scission of chain-like *C6 into *CCCC and *C2 on the Al/Ir-terminated (110) facet of IrAl, chain-C6: a chain of bare carbon atoms; optB88-vdW//rev-vdW-DF2 (remark: the same calculation in rev-vdW-DF2 missed its lab check); transition-state energy relative to the adsorbed reactant 1.34 eV
decomposition of surface-bound CH₃C(CH₂)CH₃ to surface-bound CH₃C(CH)CH₃ and hydrogen adatom on Ru(101̄5); RPBE//rev-vdW-DF2; transition-state energy relative to the adsorbed reactant 0.60 eV; transition-state energy referenced to the vapour-phase reactant -0.10 eV
decomposition of surface-bound Mo(OH)Cl₄ to surface-bound MoOCl₄ and hydrogen adatom on Mo(321); RPBE//rev-vdW-DF2; transition-state energy relative to the adsorbed reactant 0.83 eV
*AlBrCl₃ → *AlBrCl₂ + *Cl on Al₃Ta(110) (Al-terminated); RPBE//rev-vdW-DF2; transition-state energy relative to the adsorbed reactant 0.01 eV
reaction C2H4* → 2 CH2* on Mo/Si-terminated tetragonal MoSi2(110); RPBE//rev-vdW-DF2; transition-state energy relative to the adsorbed reactant 1.42 eV; transition-state energy referenced to the vapour-phase reactant 1.06 eV
the reaction SiCl2N(C(CH3)(NCH3))(CH3)* → SiClN(C(CH3)(NCH3))(CH3)* + Cl* on Ni-terminated δ-Ni2Si(100) (axes b < a < c); RPBE//rev-vdW-DF2; transition-state energy relative to the adsorbed reactant 0.74 eV
decomposition of surface-bound BH₂OC(CH₃)(CHC(CH₃)(O)) to adsorbed acetylacetonate and adsorbed BH₂ on copper (111), acac: acetylacetonate; r2SCAN+rVV10//rev-vdW-DF2 (remark: the same calculation in rev-vdW-DF2 missed its lab check); transition-state energy relative to the adsorbed reactant 0.91 eV; transition-state energy referenced to the vapour-phase reactant 0.30 eV
CHNH₂* dissociation to CNH₂* + H* over the Ru/Si-terminated CsCl-type RuSi(110) slab; rev-vdW-DF2 (remark: this method missed its lab check); transition-state energy relative to the adsorbed reactant 0.45 eV